Computed values

r2SCAN run on orthorhombic B5N4P [Imm2, No. 44] finished: calculated energy gap = 0.76 eV
HSE03 run on hexagonal Fe3PbTe2 [P6_3/mmc, No. 194] finished: calculated energy gap = 0.00 eV
r2SCAN run on tetragonal RuIn3 [P4_2/mnm, No. 136], -2.4% uniaxial strain along [100] (remark: doubtful: the k-points may have missed a band edge, or a crossing of bands) finished: calculated energy gap = 0.36 eV
r²SCAN+D3(BJ) run on triclinic C10H16O5 [P1, No. 1], at 0.5 GPa finished: calculated energy gap = 6.01 eV